formula & case & method & remark & result \\
\hline
amorphous Ga-Zn-O with Ga:Zn = 2:1 & O atom (neighbours Ga at 1.88 Å (which has 5 O), Zn at 1.98 Å (6 O), Ga at 1.99 Å (5 O), Zn at 2.13 Å (5 O)), defect-free, quenched sample 3, 1 eV broadening, energy scale calibrated to ZnO's measured peak & r²SCAN with a full core hole & not checked against measurements; a learned potential made the glass & maximum cross-section σ_max of the 1st of 3 O K-edge absorption peaks 1.17 Mb; O K-edge absorption cross section at the 2nd of 3 peaks 1.02 Mb; O K-edge NEXAFS cross section at the 3rd of 3 maxima 0.31 Mb \\
In-Ga-Zn oxide (amorphous, 1:3:2 metal atomic ratio) & O atom (neighbours Ga at 1.82 Å (which has 4 O), Ga at 1.87 Å (4 O), In at 2.15 Å (5 O)), defect-free, quenched sample 7, 1 eV broadening, energy scale calibrated to ZnO's measured peak & LAK with a full core hole on r²SCAN geometries & not checked against measurements; a learned potential made the glass & maximum cross-section σ_max of the 1st of 3 O K-edge absorption peaks 1.11 Mb; O K-edge absorption cross section at the 2nd of 3 peaks 0.81 Mb; O K-edge NEXAFS cross section at the 3rd of 3 maxima 0.42 Mb \\
In-Ga-Zn oxide (amorphous, 1:4:1 metal atomic ratio) & O atom (neighbours Ga at 1.84 Å (which has 4 O), Ga at 1.95 Å (5 O), Ga at 2.06 Å (5 O); 3.13 Å from the defect) at an O vacancy (charge 0; the missing O was bonded to 1 In, 1 Ga and 1 Zn; nearest metals Ga at 1.5 Å, In at 1.6 Å, Zn at 2.2 Å, Ga at 3.3 Å and Ga at 3.6 Å), 1 eV broadening, energy scale calibrated to ZnO's measured peak & r²SCAN with half a core hole & not checked against measurements; a learned potential made the glass & maximum cross-section σ_max of the 1st of 3 O K-edge absorption peaks 1.48 Mb; O K-edge absorption cross section at the 2nd of 3 peaks 0.78 Mb; O K-edge NEXAFS cross section at the 3rd of 3 maxima 0.91 Mb \\
amorphous In-Ga-Zn oxide (In:Ga:Zn = 2:1:2) & O atom (neighbours Ga at 1.86 Å (which has 5 O), Zn at 1.89 Å (5 O), Zn at 1.90 Å (4 O); 3.94 Å from the defect) at an O vacancy (charge +2; the missing O was bonded to 3 In and 1 Zn; nearest metals Zn at 2.0 Å, In at 2.2 Å, In at 2.6 Å, Zn at 2.8 Å and In at 3.2 Å), 1 eV broadening, energy scale calibrated to ZnO's measured peak & r²SCAN with half a core hole & not checked against measurements; a learned potential made the glass & maximum cross-section σ_max of the 1st of 6 O K-edge absorption peaks 1.01 Mb; O K-edge absorption cross section at the 2nd of 6 peaks 1.08 Mb; O K-edge NEXAFS cross section at the 3rd of 6 maxima 0.79 Mb; absolute height of the 4th of 6 oxygen K-edge XAS peaks 0.61 Mb; absolute height of the 5th of 6 oxygen K-edge XAS peaks 0.62 Mb; absolute height of the 6th of 6 oxygen K-edge XAS peaks 0.53 Mb \\
a-InGaZnO4 (low density, 4.75 g/cc) & O atom (neighbours Zn at 1.91 Å (which has 3 O), In at 2.10 Å (5 O), In at 2.10 Å (4 O); 2.87 Å from the defect) at an O vacancy (charge 0; the missing O was bonded to 2 In, 1 Ga and 1 Zn; nearest metals Zn at 1.8 Å, Ga at 1.9 Å, In at 2.6 Å, In at 2.6 Å and Ga at 3.3 Å), 1 eV broadening, energy scale calibrated to ZnO's measured peak & r²SCAN with half a core hole & not checked against measurements; a learned potential made the glass & maximum cross-section σ_max of the 1st of 4 O K-edge absorption peaks 1.38 Mb; O K-edge absorption cross section at the 2nd of 4 peaks 0.72 Mb; O K-edge NEXAFS cross section at the 3rd of 4 maxima 0.56 Mb; absolute height of the 4th of 4 oxygen K-edge XAS peaks 0.64 Mb \\
In-Ga-Zn oxide (amorphous, 10:1:1 metal atomic ratio) & O atom (neighbours Ga at 1.88 Å (which has 5 O), Zn at 1.93 Å (4 O), In at 2.13 Å (5 O); 1.88 Å from the defect) at an O vacancy (charge +2; the missing O was bonded to 2 In and 1 Zn; nearest metals Zn at 2.2 Å, In at 2.3 Å, In at 2.9 Å, Ga at 3.0 Å and In at 3.6 Å), 1 eV broadening, energy scale calibrated to ZnO's measured peak & r²SCAN with half a core hole & not checked against measurements; a learned potential made the glass & maximum cross-section σ_max of the 1st of 5 O K-edge absorption peaks 1.34 Mb; O K-edge absorption cross section at the 2nd of 5 peaks 0.94 Mb; O K-edge NEXAFS cross section at the 3rd of 5 maxima 0.68 Mb; absolute height of the 4th of 5 oxygen K-edge XAS peaks 0.62 Mb; absolute height of the 5th of 5 oxygen K-edge XAS peaks 0.49 Mb \\
amorphous Ga-Zn-O with Ga:Zn = 1:5 & O atom (neighbours Ga at 1.91 Å (which has 4 O), Zn at 1.92 Å (4 O), Zn at 1.97 Å (3 O), Zn at 2.06 Å (3 O); 2.77 Å from the defect) at an O vacancy (charge 0; the missing O was bonded to 4 Zn; nearest metals Zn at 1.6 Å, Zn at 1.7 Å, Zn at 1.7 Å, Zn at 1.9 Å and Zn at 3.7 Å), 1 eV broadening, energy scale calibrated to ZnO's measured peak & r²SCAN with a full core hole & not checked against measurements; a learned potential made the glass & maximum cross-section σ_max of the 1st of 2 O K-edge absorption peaks 1.19 Mb; O K-edge absorption cross section at the 2nd of 2 peaks 0.50 Mb \\
amorphous In-Zn-O with In:Zn = 1:5 & O atom (neighbours Zn at 1.96 Å (which has 4 O), Zn at 2.00 Å (4 O), Zn at 2.12 Å (4 O), In at 2.24 Å (6 O)), defect-free, quenched sample 6, 1 eV broadening, energy scale calibrated to ZnO's measured peak & r²SCAN with half a core hole & not checked against measurements; a learned potential made the glass & maximum cross-section σ_max of the 1st of 2 O K-edge absorption peaks 0.86 Mb; O K-edge absorption cross section at the 2nd of 2 peaks 1.15 Mb \\
amorphous In-Ga-Zn oxide (In:Ga:Zn = 3:1:1) & O atom (neighbours Ga at 2.04 Å (which has 5 O), In at 2.14 Å (5 O), Zn at 2.18 Å (4 O), In at 2.29 Å (6 O); 2.96 Å from the defect) at an O vacancy (charge +2; the missing O was bonded to 4 In; nearest metals In at 2.2 Å, In at 2.6 Å, In at 2.7 Å, In at 3.1 Å and In at 3.6 Å), 1 eV broadening, energy scale calibrated to ZnO's measured peak & LAK with a full core hole on r²SCAN geometries & not checked against measurements; a learned potential made the glass & maximum cross-section σ_max of the 1st of 3 O K-edge absorption peaks 1.24 Mb; O K-edge absorption cross section at the 2nd of 3 peaks 0.71 Mb; O K-edge NEXAFS cross section at the 3rd of 3 maxima 0.33 Mb \\
amorphous In-Zn-O with In:Zn = 1:2 & O atom (neighbours Zn at 1.98 Å (which has 4 O), Zn at 2.05 Å (4 O), Zn at 2.09 Å (5 O), In at 2.33 Å (5 O)), defect-free, quenched sample 5, 1 eV broadening, energy scale calibrated to ZnO's measured peak & LAK with a full core hole on r²SCAN geometries & not checked against measurements; a learned potential made the glass & maximum cross-section σ_max of the 1st of 2 O K-edge absorption peaks 0.99 Mb; O K-edge absorption cross section at the 2nd of 2 peaks 0.95 Mb \\
amorphous Ga-Zn-O with Ga:Zn = 5:1 & O atom (neighbours Ga at 1.80 Å (which has 4 O), Zn at 1.92 Å (4 O), Ga at 1.93 Å (5 O)), defect-free, quenched sample 6, 1 eV broadening, energy scale calibrated to ZnO's measured peak & LAK with a full core hole on r²SCAN geometries & not checked against measurements; a learned potential made the glass & maximum cross-section σ_max of the 1st of 3 O K-edge absorption peaks 1.01 Mb; O K-edge absorption cross section at the 2nd of 3 peaks 0.94 Mb; O K-edge NEXAFS cross section at the 3rd of 3 maxima 0.52 Mb \\
amorphous In-Zn-O with In:Zn = 1:1 & O atom (neighbours Zn at 2.03 Å (which has 4 O), In at 2.18 Å (4 O), In at 2.42 Å (5 O), In at 2.42 Å (6 O); 2.07 Å from the defect) at an O vacancy (charge +2; the missing O was bonded to 1 In and 2 Zn; nearest metals Zn at 2.0 Å, Zn at 2.1 Å, In at 2.2 Å, Zn at 3.4 Å and Zn at 3.6 Å), 1 eV broadening, energy scale calibrated to ZnO's measured peak & r²SCAN with half a core hole & not checked against measurements; a learned potential made the glass & maximum cross-section σ_max of the 1st of 3 O K-edge absorption peaks 0.93 Mb; O K-edge absorption cross section at the 2nd of 3 peaks 0.86 Mb; O K-edge NEXAFS cross section at the 3rd of 3 maxima 0.77 Mb \\
amorphous In-Ga-Zn oxide (In:Ga:Zn = 3:2:1) & O atom (neighbours Ga at 1.85 Å (which has 5 O), In at 2.16 Å (6 O), In at 2.23 Å (6 O)), defect-free, quenched sample 3, 1 eV broadening, energy scale calibrated to ZnO's measured peak & r²SCAN with a full core hole & not checked against measurements; a learned potential made the glass & maximum cross-section σ_max of the 1st of 5 O K-edge absorption peaks 0.75 Mb; O K-edge absorption cross section at the 2nd of 5 peaks 0.88 Mb; O K-edge NEXAFS cross section at the 3rd of 5 maxima 0.83 Mb; absolute height of the 4th of 5 oxygen K-edge XAS peaks 0.61 Mb; absolute height of the 5th of 5 oxygen K-edge XAS peaks 0.39 Mb \\
In-Ga-Zn oxide (amorphous, 2:3:1 metal atomic ratio) & O atom (neighbours Ga at 1.84 Å (which has 5 O), Zn at 1.97 Å (4 O), In at 2.06 Å (5 O)), defect-free, quenched sample 8, 1 eV broadening, energy scale calibrated to ZnO's measured peak & LAK with a full core hole on r²SCAN geometries & not checked against measurements; a learned potential made the glass & maximum cross-section σ_max of the 1st of 3 O K-edge absorption peaks 1.06 Mb; O K-edge absorption cross section at the 2nd of 3 peaks 0.40 Mb; O K-edge NEXAFS cross section at the 3rd of 3 maxima 0.44 Mb \\
amorphous In-Ga-O with In:Ga = 1:2 & O atom (neighbours Ga at 1.82 Å (which has 4 O), Ga at 1.88 Å (4 O), In at 2.12 Å (5 O)), defect-free, quenched sample 1, 1 eV broadening, energy scale calibrated to ZnO's measured peak & r²SCAN with half a core hole & not checked against measurements; a learned potential made the glass & maximum cross-section σ_max of the 1st of 3 O K-edge absorption peaks 0.92 Mb; O K-edge absorption cross section at the 2nd of 3 peaks 1.05 Mb; O K-edge NEXAFS cross section at the 3rd of 3 maxima 1.21 Mb \\
amorphous In-Ga-O with In:Ga = 2:1 & O atom (neighbours Ga at 1.89 Å (which has 4 O), Ga at 1.93 Å (4 O), In at 2.17 Å (5 O), In at 2.56 Å (5 O); 1.69 Å from the defect) at an O vacancy (charge +2; the missing O was bonded to 3 In and 1 Ga; nearest metals In at 2.1 Å, Ga at 2.1 Å, In at 2.4 Å, In at 2.7 Å and Ga at 3.1 Å), 1 eV broadening, energy scale calibrated to ZnO's measured peak & r²SCAN with half a core hole & not checked against measurements; a learned potential made the glass & maximum cross-section σ_max of the 1st of 3 O K-edge absorption peaks 1.40 Mb; O K-edge absorption cross section at the 2nd of 3 peaks 1.27 Mb; O K-edge NEXAFS cross section at the 3rd of 3 maxima 0.59 Mb \\
In-Ga-Zn oxide (amorphous, 4:2:3 metal atomic ratio) & O atom (neighbours Ga at 1.86 Å (which has 4 O), In at 2.18 Å (6 O), In at 2.18 Å (6 O)), defect-free, quenched sample 5, 1 eV broadening, energy scale calibrated to ZnO's measured peak & r²SCAN with half a core hole & not checked against measurements; a learned potential made the glass & maximum cross-section σ_max of the 1st of 3 O K-edge absorption peaks 1.04 Mb; O K-edge absorption cross section at the 2nd of 3 peaks 1.00 Mb; O K-edge NEXAFS cross section at the 3rd of 3 maxima 0.97 Mb \\
amorphous In-Zn oxide (In:Zn = 2:1) & O atom (neighbours In at 2.08 Å (which has 5 O), In at 2.15 Å (6 O), In at 2.19 Å (6 O), In at 2.23 Å (6 O)), defect-free, quenched sample 4, 1 eV broadening, energy scale calibrated to ZnO's measured peak & r²SCAN with a full core hole & not checked against measurements; a learned potential made the glass & maximum cross-section σ_max of the 1st of 2 O K-edge absorption peaks 1.13 Mb; O K-edge absorption cross section at the 2nd of 2 peaks 0.74 Mb \\
amorphous Ga-Zn oxide (Ga:Zn = 1:1) & O atom (neighbours Zn at 1.89 Å (which has 4 O), Zn at 1.90 Å (4 O), Zn at 1.91 Å (4 O)), defect-free, quenched sample 3, 1 eV broadening, energy scale calibrated to ZnO's measured peak & r²SCAN with half a core hole & not checked against measurements; a learned potential made the glass & maximum cross-section σ_max of the 1st of 3 O K-edge absorption peaks 1.16 Mb; O K-edge absorption cross section at the 2nd of 3 peaks 0.64 Mb; O K-edge NEXAFS cross section at the 3rd of 3 maxima 0.55 Mb \\
In-Ga-Zn oxide (amorphous, 1:1:2 metal atomic ratio) & O atom (of a hydroxyl; neighbours Zn at 2.09 Å (which has 4 O), In at 2.16 Å (6 O), In at 2.32 Å (5 O); H at 0.995 Å; 1.0 Å from the defect) at interstitial H (charge +1; as a hydroxyl; nearest metals Zn at 2.5 Å, Zn at 2.5 Å, In at 2.7 Å, In at 2.7 Å and In at 2.7 Å), 1 eV broadening, energy scale calibrated to ZnO's measured peak & r²SCAN with half a core hole & not checked against measurements; a learned potential made the glass; includes a lasting rearrangement of the glass & absorption cross-section at the only O K-edge peak 1.72 Mb \\
amorphous In-Ga-O with In:Ga = 1:1 & O atom (neighbours Ga at 1.87 Å (which has 5 O), Ga at 1.91 Å (5 O), In at 2.25 Å (6 O)), defect-free, quenched sample 6, 1 eV broadening, energy scale calibrated to ZnO's measured peak & LAK with a full core hole on r²SCAN geometries & not checked against measurements; a learned potential made the glass & maximum cross-section σ_max of the 1st of 3 O K-edge absorption peaks 0.86 Mb; O K-edge absorption cross section at the 2nd of 3 peaks 0.92 Mb; O K-edge NEXAFS cross section at the 3rd of 3 maxima 0.90 Mb \\
In-Ga-Zn oxide (amorphous, 5:1:6 metal atomic ratio) & O atom (neighbours Zn at 2.00 Å (which has 4 O), In at 2.09 Å (4 O), Zn at 2.11 Å (4 O), In at 2.30 Å (6 O); 2.69 Å from the defect) at an O vacancy (charge +2; the missing O was bonded to 2 In and 2 Zn; nearest metals Zn at 2.1 Å, In at 2.2 Å, In at 2.3 Å, Zn at 2.4 Å and Zn at 3.2 Å), 1 eV broadening, energy scale calibrated to ZnO's measured peak & r²SCAN with half a core hole & not checked against measurements; a learned potential made the glass & absorption cross-section at the only O K-edge peak 1.30 Mb \\
Ga2O3 in the amorphous state & O atom (neighbours Ga at 1.88 Å (which has 5 O), Ga at 1.89 Å (4 O), Ga at 1.95 Å (4 O); 2.91 Å from the defect) at an O vacancy (charge 0; the missing O was bonded to 3 Ga; nearest metals Ga at 2.1 Å, Ga at 2.1 Å, Ga at 2.3 Å, Ga at 3.0 Å and Ga at 3.2 Å), 1 eV broadening, energy scale calibrated to ZnO's measured peak & LAK with a full core hole on r²SCAN geometries & not checked against measurements; a learned potential made the glass & maximum cross-section σ_max of the 1st of 2 O K-edge absorption peaks 1.59 Mb; O K-edge absorption cross section at the 2nd of 2 peaks 0.40 Mb \\